At the r²SCAN level, substitutional Hf on the Si site (Hf_Si) in alpha-quartz silicon dioxide [P3221] (charge 0, atom: Si with 4 O at 1.60 to 1.62 Å, 3.3 Å from the defect) shows a ground-state Bader charge of Si of 3.22 e and a Δq_Bader(Si) relative to the pristine bulk of -0.01 e. According to LDA, wurtzite AlN with Mg on 8.33% of the cation sites and Zr on 8.33% of the cation sites ((0001) film at -3% biaxial strain, one quasi-random Al40Mg4Zr4N48 cell, single domain) (remark: not checked against measurements) has an elastic stiffness coefficient c11 (Voigt notation) of 385 GPa, an elastic stiffness coefficient c12 (Voigt notation) of 181 GPa, an elastic stiffness coefficient c13 (Voigt notation) of 128 GPa, an elastic stiffness coefficient c33 (Voigt notation) of 373 GPa and an elastic stiffness coefficient c44 (Voigt notation) of 83 GPa.